Calculated properties

1. isolated Cu adatom on Cu(100) with 0.25 ML of Ga substituted into the surface layer: r2SCAN+rVV10 (remark: the added element's arrangement is assumed) nearest-neighbour distance to Cu at the saddle point for the most facile hop 2.28 Å, saddle-point height over the outermost atom of the clean surface, lowest-energy hopping path 1.70 Å, q_Bader at the saddle point of the easiest hop 0.03 e, abs(ms) of the adatom from Hirshfeld partitioning, saddle point of the lowest-barrier hop 0.00 μ_B